Relaxed structures from a DFT study of a C vacancy near the interface of SiO2 on 4H-SiC(11-20)

They can include metastable forms and reference structures, such as a clean host or a free molecule. Learned potentials proposed many of the starting structures, and made any amorphous part.

A periodic cell (C79H4O57Si106, charge -1, net moment 1 μB), relaxed in r2SCAN:
246
Lattice="10.6618 0 0 0 10.0772 0 0.455 0.5969 26.1351" pbc="T T T"
C 8.104 2.117 0.523
Si 2.801 0.155 0.616
C 2.827 2.082 0.575
C 6.416 9.52 0.612
Si 8.116 0.212 0.715
Si 4.57 5.193 0.729
C 4.543 7.081 0.652
C 10.04 7.224 0.74
Si 6.336 7.626 0.664
Si 1.019 2.635 0.756
Si 6.328 2.725 0.773
C 0.928 4.532 0.78
C 6.334 4.597 0.822
Si 9.916 5.354 0.794
C 1.08 9.517 0.753
Si 1.166 7.672 0.892
Si 9.016 2.73 2.143
Si 0.119 0.172 2.226
Si 5.441 0.15 2.165
C 0.116 2.056 2.25
Si 3.692 2.669 2.188
C 3.678 4.554 2.243
C 7.259 7.109 2.226
Si 9.037 7.772 2.24
C 3.666 9.618 2.194
C 9.006 9.66 2.232
C 5.457 2.039 2.26
C 9.021 4.622 2.275
Si 1.904 5.163 2.295
Si 7.242 5.224 2.319
Si 3.71 7.714 2.252
C 1.972 7.035 2.375
C 2.786 2.059 3.74
C 8.126 2.088 3.724
C 6.345 9.616 3.73
Si 2.791 0.166 3.754
Si 8.117 0.194 3.768
Si 1.003 2.68 3.795
Si 6.342 2.681 3.794
C 1.008 4.562 3.821
C 6.34 4.572 3.821
Si 4.568 5.199 3.793
Si 9.901 5.213 3.819
C 4.599 7.099 3.779
C 9.903 7.116 3.791
Si 1.025 7.72 3.834
Si 6.368 7.731 3.777
C 1.016 9.61 3.764
Si 0.119 0.167 5.315
Si 5.45 0.164 5.301
C 0.117 2.059 5.322
C 5.453 2.058 5.323
Si 3.673 2.68 5.305
Si 9.004 2.692 5.306
C 3.677 4.571 5.324
C 9.008 4.58 5.341
C 7.239 7.103 5.323
Si 3.687 7.722 5.324
Si 9.01 7.733 5.334
C 3.674 9.611 5.298
C 8.998 9.625 5.309
Si 1.902 5.202 5.351
Si 7.23 5.206 5.354
C 1.908 7.098 5.357
C 2.781 2.057 6.841
C 8.111 2.065 6.847
C 6.331 9.612 6.847
Si 2.78 0.162 6.854
Si 8.107 0.17 6.861
Si 1.003 2.686 6.869
Si 6.333 2.681 6.877
C 1.012 4.576 6.878
C 6.342 4.571 6.881
Si 4.567 5.2 6.873
Si 9.898 5.209 6.882
C 4.568 7.096 6.857
C 9.897 7.107 6.871
Si 1.014 7.727 6.888
Si 6.343 7.723 6.869
C 1 9.615 6.851
C 5.441 2.054 8.411
C 10.771 2.068 8.399
Si 3.663 2.673 8.399
Si 8.995 2.688 8.407
C 3.678 4.564 8.4
C 9.011 4.578 8.411
Si 1.906 5.211 8.419
Si 7.233 5.201 8.424
C 1.9 7.106 8.418
C 7.231 7.097 8.404
Si 3.68 7.717 8.407
Si 9.004 7.731 8.419
C 3.658 9.604 8.392
C 8.985 9.621 8.401
Si 5.432 10.234 8.409
Si 10.767 10.249 8.396
C 2.766 2.038 9.919
C 8.096 2.064 9.943
Si 0.998 2.704 9.946
C 1.028 4.591 9.948
Si 4.576 5.181 9.948
Si 9.909 5.215 9.949
C 4.572 7.072 9.926
C 0.97 9.628 9.93
C 6.302 9.602 9.947
Si 6.32 2.669 9.974
C 6.353 4.559 9.959
C 9.898 7.111 9.953
Si 1.008 7.739 9.965
Si 6.345 7.713 9.957
Si 2.759 10.22 9.953
Si 8.069 10.241 9.953
Si 10.683 10.325 11.429
C 5.426 2.028 11.513
C 10.739 2.13 11.471
Si 3.646 2.624 11.473
Si 8.976 2.706 11.488
C 3.688 4.518 11.467
C 9.041 4.596 11.488
Si 1.932 5.224 11.496
Si 7.257 5.192 11.5
C 1.9 7.122 11.501
C 7.256 7.089 11.49
Si 3.689 7.674 11.48
Si 9.026 7.75 11.508
C 3.643 9.552 11.479
C 8.93 9.633 11.485
Si 5.406 10.205 11.535
C 2.717 1.959 12.947
C 4.63 6.941 12.937
C 0.838 9.778 12.918
C 8.073 2.034 13.037
Si 1.021 2.723 13.027
C 6.412 4.499 13.048
Si 4.644 5.067 12.993
Si 9.991 5.268 12.999
Si 6.332 7.723 13.016
Si 1.061 7.944 13.027
Si 6.303 2.6 13.098
C 1.119 4.619 13.053
C 9.973 7.155 13.066
C 6.238 9.584 13.081
Si 2.707 10.071 13.05
Si 8.034 10.206 13.09
C 2.446 8.456 14.243
C 10.691 2.152 14.532
Si 3.555 2.497 14.466
Si 8.966 2.795 14.451
C 9.079 4.668 14.503
Si 7.313 5.289 14.515
Si 3.619 7.125 14.465
C 7.252 7.137 14.538
Si 10.723 10.357 14.521
C 5.327 1.923 14.647
C 3.825 4.331 14.579
Si 2.188 5.264 14.551
Si 9.012 7.737 14.589
C 9.035 9.589 14.594
Si 5.109 10.151 14.842
H 8.493 9.949 15.477
H 2.803 2.134 15.674
O 1.073 5.362 15.753
O 4.691 7.167 15.755
O 5.51 2.593 15.943
O 0.377 2.657 15.892
O 6.478 4.93 15.876
Si 10.107 5.418 15.904
O 9.694 7 15.924
Si 2.318 9.176 15.903
O 6.167 9.363 15.856
O 0.962 10.079 15.867
O 8.494 2.433 16.002
Si 5.043 4.178 15.989
Si 6.232 7.74 15.983
O 3.755 9.956 15.97
Si 9.759 2.924 16.916
O 2.033 8.115 17.138
O 9.748 4.535 17.234
O 4.395 4.576 17.412
O 6.872 7.427 17.463
O 9.772 2.145 18.302
Si 1.914 7.911 18.737
Si 7.193 8.124 18.896
O 8.682 8.796 18.925
Si 4.643 4.246 18.958
O 3.473 8.016 19.216
O 5.965 9.166 19.164
O 4.159 2.753 19.27
O 6.207 4.324 19.333
O 0.72 8.901 19.273
O 1.554 6.488 19.48
O 3.672 10.411 19.651
Si 9.374 2.114 19.86
O 3.831 5.253 19.896
Si 4.507 9.068 19.854
Si 9.92 9.178 19.927
O 7.823 2.442 20.139
Si 3.355 1.77 20.23
O 1.786 2.128 20.197
O 7.178 7.106 20.15
O 9.761 0.644 20.355
Si 6.939 3.693 20.632
Si 2.499 5.787 20.617
O 10.184 3.213 20.717
Si 1.028 3.093 21.251
O 1.684 4.566 21.296
O 7.769 4.883 21.332
O 9.793 8.421 21.354
O 4.712 8.698 21.419
Si 7.176 6.362 21.581
O 5.87 3.24 21.738
O 3.752 1.812 21.794
O 3.015 6.727 21.849
O 5.657 6.359 22.17
Si 4.418 7.399 22.335
Si 5.037 2.228 22.659
O 1.077 2.413 22.733
O 8.128 7.035 22.704
Si 9.026 8.374 22.773
O 5.92 0.934 22.992
O 8.034 9.608 23.096
Si 7.218 0.664 23.916
O 8.096 2.032 23.934
O 4.354 7.876 23.881
O 4.555 2.93 24.023
O 10.048 3.787 24.042
O 10.145 8.289 23.951
Si 0.88 3.178 24.14
O 2.244 4.066 24.342
O 7.595 4.565 24.438
Si 8.656 3.312 24.751
Si 3.653 3.678 25.118
Si 3.95 8.341 25.365
Si 10.3 8.976 25.4
O 6.486 10.46 25.369
O 4.33 5.103 25.537
Si 7.764 5.794 25.514
O 7.445 7.417 25.467
O 0.963 9.955 25.526
O 3.867 9.982 25.475
O 9.145 10.111 25.525
O 0.782 2.464 25.6
H 6.016 2.881 25.743
O 9.375 5.648 25.689
O 2.462 7.739 25.707
H 1.909 5.533 26.048

A periodic cell (C79H4O57Si106, charge -2), relaxed in r2SCAN:
246
Lattice="10.6618 0 0 0 10.0772 0 0.455 0.5969 26.1351" pbc="T T T"
C 8.106 2.108 0.522
Si 2.811 0.141 0.614
C 2.838 2.072 0.568
C 6.417 9.514 0.613
Si 8.117 0.205 0.717
C 4.552 7.075 0.674
C 10.045 7.217 0.74
Si 6.343 7.62 0.676
Si 1.028 2.625 0.757
Si 6.332 2.716 0.781
C 0.934 4.523 0.781
C 6.339 4.588 0.826
Si 4.577 5.193 0.752
Si 9.921 5.345 0.797
C 1.088 9.506 0.753
Si 1.172 7.661 0.896
Si 9.017 2.721 2.141
Si 5.442 0.141 2.17
Si 0.123 0.162 2.228
C 0.117 2.045 2.245
Si 3.694 2.66 2.189
C 7.264 7.1 2.235
Si 9.041 7.764 2.247
C 3.668 9.609 2.198
C 9.009 9.651 2.233
C 5.457 2.029 2.261
C 3.684 4.546 2.255
C 9.026 4.613 2.275
Si 1.908 5.152 2.301
Si 7.248 5.215 2.326
Si 3.714 7.708 2.268
C 1.975 7.025 2.382
C 2.78 2.049 3.733
C 8.122 2.079 3.716
C 6.346 9.607 3.734
Si 2.79 0.158 3.758
Si 8.118 0.186 3.769
Si 1 2.671 3.791
Si 6.34 2.675 3.793
C 1.009 4.551 3.822
C 6.343 4.564 3.824
Si 4.571 5.19 3.805
Si 9.903 5.205 3.824
C 4.6 7.091 3.794
C 9.905 7.106 3.798
Si 1.027 7.71 3.842
Si 6.369 7.724 3.787
C 1.017 9.6 3.77
Si 0.115 0.157 5.319
Si 5.446 0.156 5.303
C 0.107 2.047 5.314
C 5.442 2.049 5.314
Si 3.664 2.673 5.297
Si 8.997 2.684 5.299
C 3.672 4.563 5.329
C 9.006 4.571 5.339
C 7.237 7.094 5.333
Si 3.684 7.715 5.334
Si 9.007 7.725 5.34
C 3.671 9.602 5.305
C 8.995 9.614 5.313
Si 1.898 5.19 5.356
Si 7.229 5.196 5.356
C 1.906 7.087 5.367
C 2.767 2.05 6.83
C 8.097 2.053 6.834
Si 2.775 0.156 6.854
Si 8.102 0.159 6.861
Si 0.99 2.676 6.861
Si 6.322 2.677 6.863
C 1.001 4.562 6.876
C 6.33 4.564 6.877
Si 4.557 5.194 6.879
Si 9.889 5.197 6.882
C 4.563 7.089 6.871
C 9.891 7.094 6.879
Si 1.006 7.714 6.892
Si 6.339 7.716 6.873
C 0.996 9.602 6.862
C 6.327 9.604 6.852
C 10.749 2.049 8.388
C 5.422 2.051 8.393
Si 3.646 2.675 8.384
Si 8.974 2.679 8.392
C 3.663 4.562 8.405
C 8.988 4.565 8.4
Si 1.885 5.185 8.417
Si 7.213 5.191 8.42
C 1.889 7.083 8.423
C 7.218 7.089 8.415
Si 3.664 7.711 8.41
Si 8.992 7.717 8.416
C 3.651 9.598 8.401
C 8.98 9.605 8.407
Si 5.426 10.235 8.4
Si 10.755 10.235 8.404
C 2.745 2.043 9.905
C 8.072 2.051 9.929
Si 0.971 2.673 9.936
Si 6.302 2.679 9.945
C 0.987 4.557 9.943
Si 9.877 5.192 9.944
C 4.553 7.083 9.942
Si 0.991 7.712 9.95
C 0.973 9.599 9.947
Si 2.753 10.228 9.949
Si 8.078 10.237 9.947
C 6.319 4.563 9.951
Si 4.548 5.188 9.954
C 9.878 7.089 9.956
Si 6.327 7.713 9.954
C 6.303 9.603 9.951
Si 3.621 2.667 11.447
C 10.713 2.041 11.472
C 5.399 2.056 11.483
Si 8.947 2.676 11.476
C 3.648 4.554 11.48
C 8.979 4.562 11.46
Si 1.878 5.181 11.486
Si 7.199 5.186 11.494
C 1.887 7.082 11.482
C 7.218 7.087 11.497
Si 3.663 7.707 11.469
Si 8.989 7.728 11.491
C 3.633 9.591 11.496
C 8.942 9.611 11.501
Si 5.4 10.239 11.498
Si 10.727 10.226 11.482
C 2.684 2.003 12.919
C 8.026 2.049 13.039
Si 0.971 2.708 12.979
C 1.003 4.588 13.014
C 6.316 4.568 13.05
Si 4.53 5.162 13.042
Si 9.897 5.223 12.967
C 4.554 7.057 12.992
C 9.909 7.109 13.042
Si 1 7.707 12.987
Si 6.313 7.741 13.012
C 0.955 9.568 13.029
Si 2.71 10.192 13.05
Si 6.26 2.674 13.057
C 6.238 9.626 13.063
Si 8.039 10.231 13.069
O 2.07 7.003 14.303
Si 3.482 2.614 14.446
C 10.678 2.092 14.476
Si 8.941 2.783 14.46
C 8.982 4.644 14.477
Si 7.243 5.306 14.53
Si 3.703 7.679 14.494
Si 10.739 10.276 14.54
C 5.258 2.01 14.565
C 3.671 4.507 14.595
C 7.212 7.175 14.557
Si 8.984 7.737 14.577
C 3.482 9.481 14.64
C 9.019 9.586 14.561
Si 1.755 5.173 14.673
Si 5.264 10.181 14.652
H 8.51 9.958 15.459
H 2.825 2.12 15.663
Si 10.218 5.447 15.703
O 0.465 2.632 15.791
O 5.476 2.696 15.844
O 4.637 7.237 15.789
O 6.372 5.038 15.895
O 9.716 7.012 15.88
O 6.084 9.438 15.874
O 0.911 9.908 15.862
Si 4.939 4.268 15.975
Si 6.195 7.798 16.013
O 8.582 2.462 16.055
Si 2.438 9.577 16.392
Si 9.913 2.973 16.871
O 10.019 4.59 17.103
O 2.079 8.046 17.104
O 3.133 0.409 17.42
O 4.325 4.562 17.435
O 6.832 7.507 17.485
O 9.97 2.242 18.278
Si 1.975 7.925 18.719
Si 7.173 8.186 18.928
O 8.684 8.799 18.923
Si 4.632 4.167 18.957
O 4.277 2.625 19.219
O 5.975 9.257 19.205
O 6.191 4.356 19.32
O 3.518 8.06 19.251
O 0.731 8.871 19.253
O 1.623 6.499 19.483
Si 9.448 2.146 19.794
Si 9.944 9.184 19.899
O 7.885 2.496 19.956
O 3.775 5.081 19.952
Si 4.545 9.074 19.954
O 1.827 2.239 20.177
O 7.134 7.143 20.16
O 3.677 10.374 20.165
O 9.789 0.663 20.274
Si 3.382 1.83 20.277
Si 7.017 3.713 20.557
Si 2.499 5.764 20.645
O 10.185 3.207 20.751
O 7.863 4.915 21.223
Si 1.036 3.125 21.274
O 1.594 4.633 21.368
O 4.893 8.544 21.448
O 9.789 8.475 21.351
Si 7.204 6.348 21.564
O 6.071 3.212 21.746
O 3.74 2.196 21.822
O 3.078 6.683 21.865
O 5.713 6.223 22.219
Si 4.494 7.297 22.373
Si 5.091 2.344 22.664
O 1.076 2.393 22.734
O 8.145 7.043 22.683
Si 9.012 8.401 22.763
O 5.848 0.961 23.001
O 7.99 9.614 23.089
Si 7.164 0.67 23.904
O 8.061 2.028 23.935
O 4.398 7.808 23.911
O 10.13 8.309 23.943
O 4.671 3.048 24.049
O 10.049 3.759 24.047
Si 0.888 3.157 24.143
O 2.262 4.035 24.334
O 7.604 4.564 24.435
Si 8.649 3.298 24.751
Si 3.673 3.693 25.127
Si 3.965 8.313 25.377
Si 10.3 8.973 25.402
O 6.474 10.445 25.369
Si 7.77 5.786 25.519
O 7.449 7.409 25.475
O 0.971 9.943 25.524
O 3.872 9.957 25.474
O 9.152 10.111 25.528
O 0.79 2.45 25.603
O 4.303 5.131 25.567
O 9.382 5.641 25.689
O 2.471 7.724 25.712
H 6.026 2.867 25.754
H 1.918 5.526 26.052

A periodic cell (C79H4O57Si106, charge -2), relaxed in r2SCAN:
246
Lattice="10.6618 0 0 0 10.0772 0 0.455 0.5969 26.1351" pbc="T T T"
C 8.105 2.115 0.523
Si 2.804 0.15 0.617
C 2.829 2.078 0.575
C 6.418 9.519 0.614
Si 8.119 0.209 0.716
Si 4.572 5.191 0.731
C 4.547 7.078 0.652
C 10.044 7.221 0.737
Si 6.34 7.624 0.666
Si 1.022 2.631 0.759
Si 6.33 2.723 0.775
C 0.931 4.529 0.779
C 6.337 4.596 0.821
Si 9.918 5.35 0.794
C 1.082 9.512 0.75
Si 1.169 7.667 0.891
Si 9.019 2.727 2.146
Si 5.445 0.147 2.168
Si 0.124 0.168 2.227
C 0.119 2.053 2.25
Si 3.695 2.666 2.19
C 3.682 4.551 2.242
C 7.264 7.106 2.223
Si 9.042 7.769 2.241
C 3.67 9.615 2.192
C 9.011 9.657 2.229
C 5.46 2.036 2.258
C 9.025 4.619 2.273
Si 1.907 5.16 2.296
Si 7.246 5.221 2.32
Si 3.715 7.711 2.255
C 1.977 7.031 2.372
C 2.79 2.056 3.737
C 8.13 2.085 3.721
C 6.351 9.613 3.724
Si 2.797 0.163 3.758
Si 8.123 0.191 3.77
Si 1.008 2.676 3.798
Si 6.346 2.678 3.795
C 1.013 4.559 3.819
C 6.345 4.569 3.818
Si 4.572 5.196 3.796
Si 9.905 5.21 3.821
C 4.605 7.096 3.777
C 9.909 7.112 3.787
Si 1.031 7.716 3.836
Si 6.374 7.728 3.778
C 1.022 9.606 3.762
Si 0.127 0.164 5.32
Si 5.457 0.16 5.3
C 0.122 2.056 5.319
C 5.458 2.055 5.318
Si 3.678 2.677 5.308
Si 9.01 2.689 5.309
C 3.683 4.569 5.322
C 9.014 4.577 5.338
C 7.246 7.1 5.317
Si 3.694 7.719 5.328
Si 9.017 7.73 5.335
C 3.681 9.608 5.296
C 9.005 9.621 5.303
Si 1.908 5.199 5.354
Si 7.236 5.203 5.355
C 1.914 7.095 5.354
C 2.787 2.055 6.836
C 8.117 2.062 6.842
C 1.01 9.612 6.849
C 6.341 9.609 6.834
Si 2.789 0.159 6.863
Si 8.117 0.166 6.862
Si 1.01 2.683 6.873
Si 6.338 2.678 6.879
C 1.018 4.573 6.875
C 6.348 4.568 6.876
Si 4.573 5.198 6.877
Si 9.904 5.206 6.885
C 4.576 7.093 6.854
C 9.905 7.103 6.865
Si 1.022 7.725 6.893
Si 6.351 7.721 6.869
C 5.447 2.05 8.402
C 10.778 2.065 8.396
Si 3.67 2.67 8.402
Si 9.002 2.684 8.41
C 3.684 4.562 8.396
C 9.017 4.574 8.406
Si 1.913 5.21 8.423
Si 7.239 5.198 8.427
C 1.909 7.104 8.416
C 7.24 7.092 8.395
Si 3.688 7.718 8.414
Si 9.013 7.728 8.42
C 3.669 9.603 8.394
C 9 9.617 8.391
Si 5.444 10.229 8.403
Si 10.78 10.246 8.406
C 2.773 2.038 9.912
C 8.101 2.06 9.935
C 1.033 4.589 9.945
C 4.579 7.074 9.924
C 9.907 7.107 9.945
C 0.991 9.626 9.93
C 6.32 9.599 9.916
Si 1.006 2.701 9.951
Si 6.324 2.663 9.976
C 6.357 4.553 9.951
Si 4.582 5.185 9.951
Si 9.915 5.213 9.951
Si 1.017 7.739 9.974
Si 6.353 7.712 9.954
Si 2.776 10.216 9.979
Si 8.088 10.236 9.951
C 5.429 2.023 11.501
C 10.741 2.126 11.464
Si 3.65 2.63 11.473
Si 8.979 2.7 11.489
C 3.695 4.528 11.462
C 9.043 4.59 11.481
Si 1.937 5.229 11.501
Si 7.259 5.184 11.5
C 1.901 7.124 11.507
C 7.261 7.073 11.474
Si 3.692 7.682 11.491
Si 9.028 7.75 11.504
C 3.663 9.548 11.493
C 8.973 9.632 11.468
Si 5.433 10.194 11.52
Si 10.724 10.319 11.45
C 2.717 1.988 12.919
C 4.63 6.955 12.945
C 0.887 9.791 12.945
C 8.072 2.031 13.031
Si 1.029 2.717 13.018
C 6.408 4.491 13.046
C 1.109 4.615 13.044
Si 4.645 5.077 12.997
Si 9.988 5.271 12.995
Si 6.34 7.746 12.997
Si 1.055 7.951 13.046
C 6.309 9.574 12.986
Si 6.289 2.574 13.108
C 9.96 7.157 13.057
Si 8.038 10.195 13.057
Si 2.842 10.046 13.177
C 2.366 8.375 14.313
Si 3.539 2.515 14.439
Si 8.967 2.788 14.442
C 10.694 2.146 14.527
C 9.072 4.665 14.497
Si 2.183 5.25 14.534
Si 7.303 5.29 14.513
Si 3.59 7.097 14.47
C 7.234 7.139 14.533
Si 10.712 10.345 14.516
C 5.288 1.913 14.648
C 3.825 4.334 14.582
Si 8.993 7.74 14.58
C 9.017 9.588 14.572
Si 4.844 10.152 14.807
H 8.46 9.958 15.442
H 2.776 2.135 15.639
O 1.067 5.354 15.741
O 4.657 7.097 15.765
O 5.995 9.355 15.76
O 5.507 2.584 15.943
O 0.382 2.653 15.89
O 6.48 4.918 15.881
Si 10.103 5.42 15.89
O 9.679 6.997 15.917
Si 6.167 7.76 15.94
O 0.863 10.03 15.908
O 8.498 2.431 16
Si 5.041 4.167 15.98
Si 2.221 9.125 15.951
O 3.615 9.942 16.117
Si 9.765 2.928 16.904
O 9.749 4.538 17.227
O 1.927 8.044 17.179
O 4.382 4.559 17.41
O 6.834 7.493 17.433
O 9.782 2.159 18.303
Si 1.858 7.893 18.77
Si 7.151 8.155 18.873
O 8.64 8.831 18.93
Si 4.612 4.231 18.95
O 3.427 7.995 19.236
O 5.916 9.183 19.173
O 4.196 2.714 19.268
O 0.688 8.911 19.311
O 6.167 4.366 19.354
O 1.493 6.488 19.547
O 3.597 10.392 19.69
Si 9.358 2.131 19.848
O 3.749 5.191 19.898
Si 4.457 9.061 19.856
Si 9.881 9.197 19.93
O 7.804 2.47 20.106
O 7.153 7.127 20.129
Si 3.344 1.776 20.231
O 1.786 2.18 20.195
O 9.726 0.663 20.367
Si 6.926 3.714 20.622
O 10.161 3.214 20.735
Si 2.458 5.773 20.65
Si 1.005 3.099 21.269
O 7.768 4.902 21.313
O 1.633 4.579 21.366
O 9.757 8.435 21.356
O 4.683 8.694 21.423
Si 7.163 6.377 21.555
O 3.746 1.836 21.796
O 5.884 3.247 21.751
O 3.01 6.708 21.872
O 5.646 6.354 22.151
Si 4.409 7.392 22.336
Si 5.035 2.239 22.657
O 1.063 2.389 22.74
O 8.101 7.042 22.697
Si 9.004 8.377 22.776
O 5.907 0.938 22.995
O 8.016 9.61 23.108
Si 7.204 0.67 23.92
O 8.089 2.034 23.935
O 4.363 7.867 23.885
O 10.13 8.286 23.95
O 4.559 2.936 24.026
O 10.049 3.781 24.046
Si 0.879 3.166 24.143
O 2.243 4.053 24.341
O 7.598 4.565 24.437
Si 8.655 3.31 24.754
Si 3.653 3.676 25.122
Si 3.954 8.335 25.367
Si 10.299 8.972 25.399
O 6.483 10.464 25.374
O 4.327 5.102 25.538
Si 7.766 5.793 25.514
O 7.448 7.416 25.466
O 0.965 9.949 25.521
O 3.869 9.977 25.473
O 9.148 10.111 25.525
O 0.783 2.457 25.604
H 6.02 2.883 25.742
O 9.377 5.647 25.688
O 2.465 7.735 25.705
H 1.912 5.53 26.047

A periodic cell (C79H4O57Si106, charge +2), relaxed in HSE06:
246
Lattice="10.6618 0 0 0 10.0772 0 0.455 0.5969 26.1351" pbc="T T T"
C 8.107 2.102 0.54
Si 2.814 0.147 0.631
C 2.845 2.067 0.58
C 6.425 9.509 0.644
Si 8.125 0.202 0.738
Si 4.581 5.181 0.729
C 4.565 7.069 0.67
Si 6.357 7.61 0.677
Si 1.04 2.624 0.774
Si 6.337 2.716 0.782
C 0.947 4.519 0.781
C 6.344 4.586 0.833
Si 9.935 5.34 0.792
C 10.067 7.21 0.752
C 1.095 9.503 0.76
Si 1.193 7.658 0.89
Si 9.033 2.715 2.138
Si 5.461 0.132 2.178
Si 0.14 0.158 2.226
Si 3.712 2.653 2.182
C 3.697 4.536 2.245
C 7.288 7.093 2.232
Si 9.062 7.757 2.239
C 3.687 9.603 2.203
C 9.03 9.644 2.243
C 0.133 2.041 2.265
C 5.473 2.02 2.268
C 9.04 4.605 2.273
Si 1.926 5.147 2.284
Si 7.264 5.21 2.314
Si 3.733 7.7 2.252
C 2 7.015 2.371
Si 2.813 0.151 3.744
C 2.806 2.041 3.738
C 8.147 2.071 3.723
C 6.372 9.598 3.737
Si 8.141 0.179 3.762
Si 1.026 2.663 3.786
Si 6.366 2.665 3.78
C 1.03 4.543 3.813
C 6.363 4.554 3.818
Si 4.594 5.182 3.775
Si 9.926 5.196 3.8
C 4.629 7.081 3.775
C 9.931 7.096 3.787
Si 1.049 7.702 3.81
Si 6.394 7.715 3.765
C 1.042 9.591 3.765
Si 0.147 0.149 5.296
Si 5.479 0.147 5.28
C 0.141 2.037 5.32
C 5.478 2.039 5.317
Si 3.701 2.663 5.278
Si 9.032 2.674 5.281
C 3.702 4.552 5.312
C 9.033 4.559 5.328
Si 1.93 5.183 5.317
Si 7.259 5.188 5.328
C 1.938 7.077 5.33
C 7.269 7.083 5.314
Si 3.713 7.703 5.293
Si 9.037 7.714 5.308
C 3.705 9.592 5.291
C 9.029 9.604 5.304
C 2.812 2.037 6.826
C 8.142 2.044 6.836
Si 1.035 2.663 6.838
Si 6.367 2.665 6.841
Si 4.597 5.182 6.833
Si 9.927 5.187 6.842
C 4.6 7.075 6.833
C 9.927 7.084 6.85
Si 1.041 7.705 6.83
Si 6.371 7.705 6.834
C 1.038 9.593 6.842
C 6.369 9.592 6.833
Si 2.815 10.222 6.819
Si 8.143 10.23 6.83
C 1.038 4.549 6.851
C 6.37 4.553 6.864
Si 3.706 7.694 8.347
C 5.481 2.038 8.392
C 10.805 2.038 8.388
Si 3.704 2.659 8.35
Si 9.034 2.667 8.366
C 3.708 4.548 8.377
C 9.037 4.553 8.381
Si 1.932 5.18 8.36
Si 7.266 5.185 8.378
C 1.927 7.075 8.355
C 7.26 7.079 8.384
Si 9.026 7.706 8.366
C 3.708 9.583 8.37
C 9.032 9.595 8.38
Si 5.484 10.222 8.361
Si 10.804 10.228 8.363
Si 1.01 7.702 9.845
C 2.81 2.023 9.891
C 8.15 2.042 9.929
Si 1.034 2.656 9.908
Si 6.377 2.665 9.915
C 1.04 4.54 9.899
C 6.389 4.551 9.931
Si 4.614 5.168 9.893
Si 9.928 5.183 9.893
C 4.617 7.062 9.882
C 9.897 7.08 9.917
Si 6.38 7.701 9.908
C 1.03 9.593 9.918
C 6.377 9.59 9.915
Si 2.808 10.213 9.88
Si 8.153 10.226 9.907
C 1.924 7.063 11.306
Si 3.712 2.645 11.395
C 3.723 4.517 11.432
Si 1.956 5.168 11.386
Si 3.684 7.658 11.356
C 3.718 9.556 11.438
Si 5.484 10.231 11.423
C 5.485 2.041 11.473
C 10.805 2.044 11.492
Si 9.033 2.675 11.454
C 9.062 4.567 11.451
Si 7.274 5.187 11.458
C 7.218 7.086 11.511
Si 9.05 7.712 11.47
C 9.038 9.598 11.473
Si 10.817 10.228 11.452
C 2.794 1.978 12.901
Si 10.003 5.219 12.938
Si 1.213 7.703 12.868
Si 2.816 10.218 12.889
C 8.125 2.047 13.026
Si 1.064 2.696 12.998
Si 6.366 2.679 13.018
C 1.136 4.58 12.979
C 6.409 4.569 13.025
Si 4.607 5.097 12.982
C 4.323 6.97 12.988
C 10.046 7.104 13.011
Si 6.245 7.716 13.03
C 1.1 9.576 13.04
C 6.326 9.608 12.987
Si 8.138 10.223 12.996
C 2.849 7.037 13.864
Si 3.606 2.536 14.43
Si 2.194 5.307 14.38
O 3.843 9.606 14.394
C 5.391 2.012 14.548
Si 9.048 2.768 14.456
C 9.103 4.659 14.477
Si 7.312 5.309 14.509
C 7.242 7.183 14.526
Si 9.042 7.72 14.492
C 9.081 9.57 14.491
Si 5.536 10.251 14.514
Si 10.789 10.254 14.502
C 10.804 2.072 14.551
C 3.796 4.386 14.565
Si 3.496 8.072 15.154
H 8.595 9.95 15.398
H 2.944 1.975 15.626
O 1.122 5.558 15.585
O 5.54 2.638 15.846
Si 10.156 5.445 15.834
O 9.713 7.027 15.847
O 6.191 9.531 15.804
O 0.508 2.572 15.88
O 6.431 5.013 15.857
O 0.783 9.681 15.94
O 8.626 2.426 16.017
Si 5.025 4.218 15.992
O 4.753 7.502 15.975
Si 6.366 7.89 16.028
Si 1.644 8.48 16.485
Si 9.905 2.914 16.924
O 9.931 4.54 17.158
O 4.331 4.573 17.385
O 7.059 7.567 17.436
O 1.171 7.564 17.661
O 9.932 2.189 18.329
Si 4.432 4.37 18.99
Si 7.149 8.159 18.966
O 8.514 9.034 19.033
O 5.729 8.924 19.108
O 3.092 8.209 19.154
O 3.885 2.919 19.336
Si 1.514 7.881 19.254
O 5.972 4.492 19.415
O 0.52 9.108 19.529
O 3.804 0.45 19.609
O 3.539 5.466 19.749
Si 9.344 2.286 19.844
O 7.8 2.707 19.824
Si 4.309 9.042 19.857
Si 9.688 9.385 20.113
O 1.267 6.621 20.199
O 7.271 7.118 20.167
Si 3.284 1.786 20.288
O 1.68 1.934 20.301
O 9.52 0.842 20.499
Si 6.85 3.769 20.571
O 10.194 3.307 20.744
Si 2.426 5.709 20.904
O 7.725 4.882 21.318
Si 0.983 2.954 21.351
O 1.808 4.339 21.424
O 4.444 8.619 21.394
O 9.614 8.547 21.457
Si 7.213 6.372 21.608
O 5.891 3.12 21.662
O 3.716 1.821 21.831
O 5.688 6.417 22.139
O 3.078 6.509 22.136
Si 4.419 7.366 22.426
Si 5.027 2.219 22.671
O 0.984 2.273 22.816
O 8.152 6.975 22.764
Si 8.948 8.368 22.907
O 5.864 0.913 23.049
O 7.905 9.535 23.238
O 4.452 7.917 23.927
Si 7.155 0.668 23.989
O 8.062 2.012 23.959
O 4.591 2.999 23.999
O 10.137 8.29 23.994
O 10.041 3.746 24.077
Si 0.855 3.108 24.197
O 2.228 3.984 24.353
O 7.6 4.546 24.461
Si 8.644 3.286 24.774
Si 3.658 3.669 25.122
Si 3.979 8.349 25.401
Si 10.314 8.978 25.437
O 4.313 5.1 25.55
Si 7.782 5.776 25.529
O 7.462 7.397 25.487
O 3.883 9.982 25.496
O 6.467 10.496 25.452
O 0.981 9.945 25.555
O 9.158 10.105 25.556
O 0.766 2.431 25.662
O 9.389 5.633 25.697
O 2.492 7.736 25.707
H 6.013 2.889 25.752
H 1.926 5.515 26.045
